crystal, space group, case, functional, remark, result
3C-SiC, -, "N–vacancy defect pair (N(C)–V(Si)), 3C polytype, charge -1, spin 1, about C3v symmetry, nucleus: C with 4 Si at 1.88 to 1.91 Å, 2.97 Å from the atom with the most spin, mean of 6 alike", PBEsol on HSE06 geometries, -, ¹³C isotropic hyperfine parameter a_iso 6.16 MHz; b(¹³C) (where A∥ = a + 2b) 1.83 MHz; integrated spin magnetization in the atom's Voronoi volume 0.034 electrons
C, Fd-3m, "Pd on C's site, charge -1, spin 3/2, about Td symmetry, nucleus: C with 4 C at 1.54 Å, 4.62 Å from the atom with the most spin, mean of 4 alike", r2SCAN on HSE06 geometries, in a test radical the isotropic part was over 25% off the all-electron value, ¹³C isotropic hyperfine parameter a_iso 2.18 MHz; b(¹³C) (where A∥ = a + 2b) 0.12 MHz